amorphous InGaZnO4 of low density (5.53 g/cm³), O atom (bonded to 3 In and 1 Zn at 1.94 to 2.27 Å), defect-free, quenched sample 8 by HSE06 on r2SCAN geometries (remark: such values missed their lab check; a learned potential made the glass) => ¹⁷O quadrupole coupling C_Q (eQV_zz/h) 3.27 MHz
amorphous phase of In-Ga-Zn-O with 5:1:6 cation stoichiometry, O atom (bonded to 4 Zn; 3.57 Å from the defect) at interstitial H (charge -1; as a hydroxyl; nearest metals Zn at 2.4 Å, In at 2.6 Å, In at 2.8 Å, In at 2.9 Å and In at 3.1 Å) by LAK on r2SCAN geometries (remark: such values missed their lab check; a learned potential made the glass; metals trap two of the electrons, and in HSE06 such forms are almost never as stable as charge +1; includes a lasting rearrangement of the glass) => ¹⁷O quadrupole coupling C_Q (eQV_zz/h) 1.45 MHz